Calculations on the dissociation of adsorbed CHOH into adsorbed HCO and H on Rh(100) with harmonic transition-state theory on r²SCAN+rVV10//rev-vdW-DF2 (remark: the same calculation in rev-vdW-DF2 missed its lab check on barriers; further bonds break past the saddle) yield a base-10 logarithm of the forward reaction rate constant in s⁻¹ at 200 °C of 8.9, a base-10 logarithm of the forward reaction rate constant in s⁻¹ at 300 °C of 9.7, a base-10 logarithm of the forward reaction rate constant in s⁻¹ at 400 °C of 10.2 and a log10 of the reverse rate coefficient in s⁻¹ per surface site at 300 °C, for unit coverages of the reacting species of 1.5.

Calculations on the reaction NiCp(NO)* → Ni(cyclo[CCHCHCHCH])(NO)* + H* on Ni-terminated δ-Ni2Si(100) (axes b < a < c) precovered with 13.4 Si per nm² (1.05 nm² cell) with harmonic transition-state theory on RPBE//rev-vdW-DF2 (remark: an adsorbed state may be short-lived; the surface itself rearranges; may be too fast, as any rise to the separated fragments isn't counted) yield a base-10 logarithm of the forward reaction rate constant in s⁻¹ at 200 °C of -5.8, a base-10 logarithm of the forward reaction rate constant in s⁻¹ at 300 °C of -2.6 and a base-10 logarithm of the forward reaction rate constant in s⁻¹ at 400 °C of -0.4.